First-principles data

Compound; Case; Functional; Remark; Result
HF-induced splitting of the Si–N bond in a water-solvated silicon nitride cluster (Si(OH)3-NH2); associative pathway, 2 additional explicit waters, etchant concentration 1 mol/L; ωB97M-V/C-PCM//B3LYP-D4; "this method missed its lab check; the change with temperature is unreliable; ωB97M-V's Si-N barriers are far below those from measured etch rates"; log10 of the Eyring rate constant per bond (s⁻¹) at 80 °C and 1 M etchant 8.1
NH4⁺-assisted cleavage by F⁻ of the Si–Ge bond in a Si(GeH3)2(OH)-GeH3 cluster representing SiGe in water; 3 extra explicit H2O, [preassociated etchant] = 1 M, associative mechanism; ωB97M-V/C-PCM//B3LYP-D4; "this method missed its lab check; the change with temperature is unreliable; ωB97M-V's barriers for Ge and SiGe are far above those from measured etch rates"; log10 of the reaction rate per bond in 1/s from the Eyring equation at 80 °C with the preassociated etchant complex at 1 M 4.4
H3PO4 cleavage of the Si-O bond of Si(CH2CH2CF3)(CH3)2-OSiH3, a cluster model of a silylated oxide or low-k film, in water; direct reaction in 1 M etchant without forming an adduct, 3 extra explicit solvent waters; r2SCAN-D4/SMD//B3LYP-D4; "this method missed its lab check; the change with temperature is unreliable"; "log10 of the Eyring rate constant per bond (s⁻¹) at 80 °C and 1 M etchant -4.2; log10 of the Eyring rate constant per bond (s⁻¹) at 160 °C and 1 M etchant -3.1"
Si–H bond oxidation in Si(OH)3-H by aqueous H2SO5; multi-step oxidation pathway, 3 extra explicit waters, 1 mol L⁻¹ pre-associated etchant; ωB97M-V/C-PCM//B3LYP-D4; "this method missed its lab check; the change with temperature is unreliable"; "log10 of the reaction rate per bond in 1/s from the Eyring equation at 80 °C with the preassociated etchant complex at 1 M -3.5; log10 of the reaction rate per bond in 1/s from the Eyring equation at 130 °C with the preassociated etchant complex at 1 M -2.6"